1. Cs2PdH6 (Fm-3m): r2SCAN meta-GGA formation enthalpy -0.29 eV per atom
2. L21 ScPd2In: the RPA on the bulk modulus (on r2SCAN's orbitals) random phase approximation (RPA) bulk modulus B 137.1 GPa
3. LiPrSb (111) surface (P4/nmm): r2SCAN meta-GGA work function Φ 3.30 eV
4. ZrIrBi (F-43m): the RPA on a second structure type (on r2SCAN's orbitals) relative energy ΔE of the PbFCl structure type (RPA) 238 meV atom⁻¹, absolute RPA energy difference relative to the PbFCl-type structure 238 meV atom⁻¹